Calculated properties

| Compound | Space group | Case | Method | Result |
|---|---|---|---|---|
| tetragonal GaAuTe2 | I-42d | cell parameters taken from AuAlTe2 | rev-vdW-DF2 | lowest ω_opt(Γ) (< 0 if imaginary) -30.39 cm⁻¹ |
| laitakarite (Bi4Se3) | - | (0001)-plane biaxial strain: +3% | rVV10 | strain energy per atom 11.19 meV per atom; mean in-plane stress (negative in compression) 1.890 GPa |